Simulation summary

Co2Pt2PbGe (P-6m2) / DFT-PBE / net magnetization: 0.49 μB/atom